With rev-vdW-DF2 on r2SCAN+rVV10 geometries, we obtain for one NH3 molecule in a-SiCN:H with 21 at.% H (modeled as Si46N32C26H28) (bottleneck of one cell, ring = 11 Si + 5 C + 6 N, d(bottleneck center–nearest atom) = 1.79 Å in the unperturbed host, guest–host d_min = 1.85 Å for H···N) (remark: not checked against measurements; the glass is a bond-switching model; for the intact gas, which may also react with the glass) a permeation barrier (highest point on the lowest-barrier path through the glass, relative to the free gas) of 0.50 eV.
Calculations on Co at the Σ11 (113) symmetric tilt boundary about [1-10] in fcc Cu (substitutional (Cu replaced), solute loading 1.18 atoms per nm²) with PBEsol + Landauer transport (remark: the same calculation in r2SCAN missed its lab check on pure metals' clean boundaries; the solute hardly binds there; the solute's site lies off the boundary plane; the functionals differ widely on the added resistance; what a magnetic solute adds depends strongly on the functional; may not be converged) yield an excess specific resistance relative to the clean boundary of 0.0992 fΩ m², an areal resistance of 0.164 fΩ m², an average reflection probability R of 15.7 % and a specific Landauer conductance (per unit area) of 0.9574 ×10¹⁵ S/m².
Calculations on RuO4 adsorbed at the bare (101) facet of anatase-phase TiO2 (adsorbed as the whole molecule, 0.86 per square nanometre) with r2SCAN+rVV10 yield a net charge of the adsorbed species by Bader partitioning of -0.05 e and a ΔE_vac on adsorption of -0.38 eV.
With rev-vdW-DF2, we obtain for the H adatom on the Si-terminated NiSi2(111) surface (H at its most stable site, 2.0 atoms/nm²) (remark: this method missed its lab check on pure metals) an adsorption energy per H atom with respect to H2 gas (negative when exothermic) of -0.30 eV.
With HSE06-D3(BJ)//r2SCAN+rVV10, we obtain for the reaction O-H* + PCl3 → O-PCl2* + HCl on amorphous Al2O3 with 7.2 OH per 100 Å² of surface (slab cell with a surface area of 1.11 nm²) (remark: r2SCAN+rVV10 missed its lab check on barriers; a lower path may exist; one patch of a glass that a learned potential made; other bonds change too; the slab has a lower form) a transition-state energy referenced to the reactants at infinite separation of -0.05 eV.
Calculations on gaseous Si(NMe2)3(iPr-amd) (iPr-amd: N,N'-diisopropylacetamidinato) with PBE0-D3(BJ) yield an electric dipole moment of 2.29 D, an E_HOMO of -6.05 eV, a theoretical HOMO-LUMO energy gap of 5.74 eV, a ZPE correction to the electronic energy of 1301.1 kJ mol⁻¹, a molar entropy under standard conditions of pressure, 298 K of 729 J/(mol K) and a calculated harmonic wavenumber of the strongest IR absorption band of 1709 cm⁻¹.
Calculations on the reaction [C5H7O2]* + Ru(tmm)(CO)3 → [C5H7O2]Ru(tmm)(CO)2* + CO (Ru(tmm)(CO)3 = tricarbonyl(trimethylenemethane)ruthenium) at a full inhibitor layer of acetylacetone (enol) (bound by Hacac → C5H7O2* + ½ H2; 2.7 per nm²) on bare W(110) (1.48 nm² cell, gas at 10 Pa) with transition-state theory on rev-vdW-DF2//r2SCAN+rVV10 (remark: not checked against measurements; a higher saddle may lie on the way; from a constrained structure, not a true saddle; the top may be a constrained point on the way into the layer; with estimated vibrations) yield a log10 of the net rate per site in s⁻¹ at 150 °C, ignoring competing reactions of -30.5, a log10 of the net rate per site in s⁻¹ at 250 °C, ignoring competing reactions of -25.5 and a log10 of the net rate per site in s⁻¹ at 350 °C, ignoring competing reactions of -21.9.
Calculations on one H2O molecule in P2O5-SiO2 glass with an atomic ratio Si:P of 8:1 (model composition Si32P4O74) (most favorable site in one cell, center to nearest glass atom 2.16 Å before insertion, shortest contact after insertion 1.70 Å for H–O, no thermal motion) with r2SCAN+rVV10 (remark: the glass is a bond-switching model) yield an atoms-in-molecules (AIM) net molecular charge of 0.00 e, an internuclear distance of the longest bond in the molecule of 0.995 angstrom, a max. glass-atom displacement of 0.36 angstrom and a ΔE_strain of the amorphous host of 0.93 eV.
With harmonic transition-state theory on RPBE//rev-vdW-DF2, we obtain for the reaction CpH* → (Cp)* + H* on Rh(111) precovered with 7.9 CO per nm² (lateral cell area: 1.01 nm²) a log10 of the site-normalized backward rate constant in s⁻¹ at unit coverages, 300 °C of 6.8.
Calculations on the gas-phase reaction In(iPr-amd) → In + iPr-amd (iPr-amd: N,N'-diisopropylacetamidinato) with PBE0-D3(BJ) yield a shortest In-N distance to the leaving ligand in the reactant of 2.319 angstrom, a max. In-N bond length, leaving ligand in reactant of 2.325 angstrom, a Wiberg-Mayer bond order to the leaving group (total) of 0.96, a net charge on the dissociating ligand in the undissociated reactant from Bader analysis of -0.65 e and an electronic dissociation energy to unrelaxed fragments of 357 kJ mol⁻¹.
With ωB97M-V//r2SCAN+rVV10, we obtain for the reaction B(CH3)3(g) → B(CH3)2* + CH3* (dissociative adsorption) at two neighbouring top atoms (bare Si and bare Si) on otherwise H-covered 4H-SiC(0001) (0.98 nm² cell) (remark: not checked against measurements; its electronic state is in doubt) an adsorption energy before reaction (negative if bound) of -1.17 eV and an energy of reaction, from isolated reactants to product of -3.15 eV.
With HSE06 ΔSCF on r2SCAN geometries, we obtain for a Ga atom (neighbours O at 1.82, 1.82, 1.85 and 1.90 Å; nearest metal Zn at 3.25 Å; 3.27 Å from the defect) at interstitial H (charge +1; as a hydroxyl; nearest metals Ga at 2.5 Å, Ga at 2.7 Å, In at 2.8 Å, Ga at 3.3 Å and Ga at 3.9 Å) in amorphous InGaZnO4 of low density (4.75 g/cm³) (remark: not checked against measurements; a learned potential made the glass; includes a lasting rearrangement of the glass; without the cell's charged background, about 0.2 eV higher per unit of positive charge) a ΔBE(Ga 2p) relative to the Ga mean in the defect-free film of -0.30 eV.
With CCSD(T)//PBE0-D3(BJ), we obtain for the gas-phase reaction ZnMe(SMe) → ZnMe + SMe (remark: not checked against measurements) a bond dissociation enthalpy (BDE) at 298 K of 337.0 kJ mol⁻¹.
With B2GP-PLYP-D3(BJ)//ωB97X-D3(BJ), we obtain for the gas-phase dissociative electron attachment e⁻ + MoCl(CO)4 → MoCl(CO)3⁻ + CO (remark: not checked against measurements) a thermodynamic threshold (T = 0 K) of -2.61 eV.
Calculations on a Ga atom (bonded to 4 O; 3.34 Å from the defect) at interstitial H (charge -1; as H on metal; nearest metals Zn at 1.7 Å, Zn at 1.9 Å, Zn at 2.3 Å, Zn at 2.8 Å and Zn at 3.0 Å) in a-Ga-Zn-O (cation ratio Ga:Zn = 1:1) with r2SCAN meta-GGA (remark: such values missed their lab check; a learned potential made the glass; usually not the lowest form at this charge; includes a lasting rearrangement of the glass) yield a ⁷¹Ga NMR quadrupolar coupling parameter C_Q of 8.5 MHz and an asymmetry parameter of the nuclear quadrupole interaction of 0.51.
With LAK + Boltzmann transport with a constant mean free path, we obtain for TiCuSi (No. 62) (relaxed using the r2SCAN functional, b the shortest axis and c the longest) (remark: the same calculation in r2SCAN missed its lab check) a Hall carrier density at 295 K from the absolute value of the average Hall coefficient of 2.12 ×10²² cm⁻³ and a Hall-effect mobility at 295 K per nm of carrier mean free path of 1.59 cm²/Vs.
With harmonic transition-state theory on RPBE//rev-vdW-DF2, we obtain for Zn(C2H5)* + H* → Zn* + C2H6* on the Ru(0001) surface a log10 of the forward rate coefficient in s⁻¹ per surface site at 200 °C, for unit coverages of the reactants of -3.6, a log10 of the forward rate coefficient in s⁻¹ per surface site at 300 °C, for unit coverages of the reactants of -0.8, a log10 of the forward rate coefficient in s⁻¹ per surface site at 400 °C, for unit coverages of the reactants of 1.2 and a log10 of the site-normalized backward rate constant in s⁻¹ at unit coverages, 300 °C of 0.2.
With r2SCAN meta-GGA, we obtain for a Zn atom (bonded to 4 O; 2.70 Å from the defect) at an O vacancy holding one H (charge +1; as H on metal; the missing O was bonded to 1 Ga and 3 Zn; nearest metals Ga at 1.7 Å, Zn at 2.1 Å, Zn at 2.4 Å, Zn at 2.8 Å and Zn at 3.3 Å) in amorphous InGaZnO_x (In/Ga/Zn molar ratio 1/3/6) (remark: not checked against measurements; a learned potential made the glass; without the cell's charged background, about 0.2 eV higher per unit of positive charge; with the core hole its sign may differ) an initial-state ΔBE(Zn 1s) vs. the Zn mean in the defect-free film of 0.05 eV and a Zn 1s binding energy shift in the initial-state approximation, relative to the same atom without the defect of 0.32 eV.
With r2SCAN+rVV10, we obtain for the reaction Y* + 3 F* + Sn(acac)2(g) → Y vacancy + YF2(acac)(g) + SnF(acac)(g) at a top Y atom (originally bonded to 8 F) on YF3(010) (1.66 nm² cell) (remark: this method missed its lab check on which materials etch) an overall reaction energy, normalized per atom removed of 5.52 eV.
With ωB97M-V/SMD//B3LYP-D4 with 12 explicit outer waters, we obtain for the formation of [MoO3(C3H2O4)(H2O)]²⁻ from [MoO4]²⁻ and C3H4O4 in aqueous solution (ligand, in any protonation state: malonate) (remark: not checked against measurements, and ωB97M-V/SMD's mean absolute error on binding constants is 1.8 log units) a log K value for the reaction at 25 °C of 6.0 and a standard Gibbs free energy of reaction at 25 °C of -34.4 kJ mol⁻¹.
With CCSD(T)//ωB97X-D3(BJ), we obtain for the gas-phase dissociative electron attachment e⁻ + AlCl2(SH) → AlCl(SH)⁻ + Cl (remark: not checked against measurements) a thermodynamic threshold (T = 0 K) of 2.82 eV.
With HSE06-D3(BJ)//r2SCAN+rVV10 with a CCSD(T) cluster correction, we obtain for the reaction SiH2(g) + Cl* → SiH2Cl* (insertion in a surface bond) at a surface Si atom on Cl-terminated Si(110) (lateral cell area of 1.25 nm²) (remark: not checked against measurements; a structure isn't fully relaxed; includes the strain of a crowded layer) an apparent barrier referenced to separated reactants of 0.11 eV.
With HSE06 on r2SCAN+rVV10 geometries, we obtain for w-AlN:Sc with Sc at 41.7% of cation sites ((0001) layer, 0% biaxial strain, one quasi-random Al28Sc20N48 structure, lowest polarization-inversion path found with no constraint on the path, 48 formula units) (remark: not checked against measurements) a ferroelectric switching energy barrier of 53.3 meV per formula unit.
Calculations on *NH3 → *NH2 + *H on C54-TiSi2(111) (Si-terminated) with harmonic transition-state theory on optB88-vdW//rev-vdW-DF2 (remark: the same calculation in rev-vdW-DF2 missed its lab check on barriers) yield a log₁₀ of the forward rate constant kf (s⁻¹) at 200 °C of 4.0, a log₁₀ of the forward rate constant kf (s⁻¹) at 300 °C of 5.5, a log₁₀ of the forward rate constant kf (s⁻¹) at 400 °C of 6.5, a log10 of the site-normalized backward rate constant in s⁻¹ at unit coverages, 300 °C of 1.9 and a log10 of the reaction probability per gas-surface collision at 300 °C of -5.2.
Calculations on the ligand transfer F* + SiHCl(CH3)2 → Cl* + SiHF(CH3)2, which hands Cl to a top Al atom (originally bonded to 5 F) on α-AlF3(01-12) (CN = 5 site) (A = 1.92 nm² per surface cell) with r2SCAN+rVV10 yield a chlorine-aluminum distance in the transition-state geometry, for the bond that forms of 2.27 angstrom, a silicon-fluorine distance in the transition-state geometry, for the bond that forms of 1.93 angstrom, a Si-Cl separation at the saddle point (bond broken in the reaction) of 2.54 angstrom and a lower bound on the imaginary-mode wavenumber of the transition state of 122 cm⁻¹.
Calculations on inward diffusion of O at the Al/Sc-terminated Al3Sc(111) surface (the most weakly bound atom of an adsorbed layer of 10.3 O atoms/nm² (9 per cell), with the others left on the surface, from its most stable site up to 2.15 Å deep to that 2.15 to 4.3 Å deep) with RPBE + harmonic transition-state theory on rescaled rev-vdW-DF2 geometries and vibrations (remark: not checked against measurements; the layer reconstructs the surface, and other reconstructions may be lower) yield a lg(k/s⁻¹) at 200 °C of -6.2, a lg(k/s⁻¹) at 300 °C of -2.8 and a lg(k/s⁻¹) at 400 °C of -0.4.
Calculations on SiH(NMe2)3 adsorbed on dried amorphous SiO2, with strained, exposed Si and 1.4 free OH per nm² (adsorbed as the whole molecule, 0.69 per square nanometre) with rev-vdW-DF2//r2SCAN+rVV10 (remark: the same calculation in r2SCAN+rVV10 missed its lab check; one small patch, and a learned potential made the glass; the surface is metastable, as it has a lower form; at best metastable, as a reacted form is lower in r2SCAN+rVV10) yield an adsorption energy (negative if bound) of -1.55 eV.
With ωB97M-V//r2SCAN+rVV10, we obtain for the reaction O-H* + HfCp(NMe2)3 → O-Hf(C5H5)(NMe2)2* + HNMe2 (HfCp(NMe2)3 = (cyclopentadienyl)tris(dimethylamido)hafnium) at a full inhibitor layer of aniline (bound by aniline + OH* → C6H6N* + H2O; 4.2 per nm²) on amorphous HfO2 with 6.7 OH per 100 Å² of surface (slab cell with a surface area of 1.19 nm²) (remark: not checked against measurements; a surface atom is drawn up, over an unknown barrier; one patch of a glass that a learned potential made) an overall energy change of reaction from isolated reactants to isolated products of 0.86 eV.
With optB88-vdW//rev-vdW-DF2, we obtain for decomposition of adsorbed CH2C(O)NC to adsorbed CH2CO and adsorbed CN on the Ni(111) surface (remark: the same calculation in rev-vdW-DF2 missed its lab check) an ETS − EIS, with the adsorbed reactant as initial state of 0.56 eV.
Calculations on the amorphous form of Ir45Ta55 (nonmagnetic calculation) with r2SCAN meta-GGA (remark: a learned potential made the glass) yield an average Bader charge of Ir of -1.43 e and an average Bader charge of Ta of 1.17 e.
Calculations on the dissociation of adsorbed CHOH into adsorbed HCO and H on the Co/Si-terminated CoSi(100) surface with RPBE//rev-vdW-DF2 yield an ETS − EIS, with the adsorbed reactant as initial state of 0.42 eV.
Calculations on the dissociation of an isolated GaH2I molecule into GaHI and H⁻ upon capture of a free electron with CCSD(T)//ωB97X-D3(BJ) (remark: not checked against measurements) yield a thermodynamic threshold (T = 0 K) of 2.56 eV.